Q: What does HSEsol give for SrCF [C2/m, no. 12] (ε_biax = -3% in the (001) plane)?
A: The electron effective mass m* is 0.82 m_0.

Q: What does WC give for MgPbSrH6 [P3m1, no. 156]?
A: The electron effective mass m* is 0.29 m_0.

Task: estimate the r²SCAN result for AlAg2NaF6 [Fm-3m, no. 225] (pressure: 3 GPa).
Answer: electron effective mass m* 0.49 m_0

Q: What does LDA give for Sn3MgC4N8 [R-3m, no. 166]?
A: The electron effective mass m* is 0.54 m_0.

Q: What does optB86b-vdW give for C8H18N2O4 [C2/m] (at 1 GPa) (remark: doubtful)?
A: The electron effective mass m* is 2.15 m_0.

Q: What does GGA-PBEsol give for InMgF5 [C2/c, no. 15]?
A: The electron effective mass m* is 0.55 m_0.

Task: estimate the GGA-PBEsol result for LuCaNaF6 [P3, no. 143].
Answer: electron effective mass m* 0.52 m_0

Task: estimate the HSE06 result for ordered AlAs0.75Sb0.25 [R3m, no. 160].
Answer: electron effective mass m* 0.32 m_0

Q: What does GGA-PBEsol give for NbLi7O6 [R3, no. 146]?
A: The electron effective mass m* is 2.47 m_0.

Q: What does BLYP give for ordered SrCd0.5Zn0.5OS [P3m1, no. 156]?
A: The electron effective mass m* is 0.25 m_0.

Task: estimate the HSE06 result for In2CaTe4 [I422, no. 97] (ε_biax = -1.5% in the (001) plane).
Answer: electron effective mass m* 0.23 m_0

Task: estimate the LDA result for ZrHf2SiO8 [P-42m, no. 111] (cell parameters taken from Hf2ZrTiO8).
Answer: electron effective mass m* 2.27 m_0

Task: estimate the AM05 result for kesterite Cu2ZnSiS4 [I-4].
Answer: electron effective mass m* 0.22 m_0

Q: What does r²SCAN give for VMnNaF6 [P312, no. 149] (remark: doubtful)?
A: The electron effective mass m* is 9.15 m_0.

Task: estimate the r²SCAN+rVV10 result for C19H14F6N2 [P-1] (at 1.5 GPa) (remark: doubtful).
Answer: electron effective mass m* 9.05 m_0

Task: estimate the N12 result for hexagonal ZnTe [P63mc, no. 186] (ε_biax = -2.4% in the (10-10) plane).
Answer: electron effective mass m* 0.13 m_0
In experiments on unstrained ZnTe (F-43m), the electron mass is 0.12 m_e (average weighted mass).

Task: estimate the mBJ result for TaInP2O8 [C2/m, no. 12] (remark: doubtful).
Answer: electron effective mass m* 1.61 m_0

Task: estimate the GGA-PBEsol result for GaKS2 [C2, no. 5].
Answer: electron effective mass m* 0.35 m_0

Task: estimate the r²SCAN result for HfCs2Br5I [I4mm, no. 107] (remark: doubtful).
Answer: electron effective mass m* 1.51 m_0

Q: What does r²SCAN+rVV10 give for C8H18N2S4 [C2/m, no. 12]?
A: The electron effective mass m* is 1.60 m_0.

Task: estimate the r²SCAN-L result for CsK2InBr4 [I4/mmm].
Answer: electron effective mass m* 0.54 m_0

Q: What does r²SCAN+rVV10 give for Bi3PTe6 [R3m, no. 160]?
A: The electron effective mass m* is 0.16 m_0.

Q: What does HSE06+D3 give for Nb2O5 [P-1, no. 2] (pressure: 16 GPa)?
A: The electron effective mass m* is 1.19 m_0.
Experiment gives Nb2O5 (phase not stated) at ambient pressure an electron mass of 3 m_e (density-of-states).

Q: What does HSE06 give for Ga4AlInN6 [R3]?
A: The electron effective mass m* is 0.20 m_0.